{"compound": "Cd7S4TeSe2", "space_group": "Cm, #8", "method": "optB88-vdW", "remark": "doubtful: it includes the strain energy of another functional's geometry", "heat of formation [eV atom⁻¹]": -0.7}
{"compound": "ordered SrPbGeSb1.5As0.5", "space_group": "Cm, #8", "method": "PBEsol", "heat of formation [eV atom⁻¹]": -0.4}
{"compound": "ordered AlP0.5Sb0.5", "space_group": "Cm, #8", "method": "LDA", "heat of formation [eV atom⁻¹]": -0.3}
{"compound": "KLiTe", "space_group": "P4/nmm", "method": "MACE-MPA-0 (machine-learned potential)", "heat of formation [eV atom⁻¹]": -1.1}
{"compound": "ordered Si0.4Ge0.6", "space_group": "R-3m, #166", "method": "HSE06", "remark": "doubtful: it includes the strain energy of another functional's geometry", "heat of formation [eV atom⁻¹]": 0.0}
{"compound": "ordered Sr0.5Ca0.5AuAl", "space_group": "P-3m1, #164", "method": "r2SCAN", "heat of formation [eV atom⁻¹]": -0.7}
{"compound": "Cu3SbTe4", "space_group": "P-43m, #215", "method": "optPBE-vdW", "heat of formation [eV atom⁻¹]": 0.0}
{"compound": "InTl3K2Br6", "space_group": "C2, #5", "method": "PET-OMAD-S (machine-learned potential)", "heat of formation [eV atom⁻¹]": -1.2}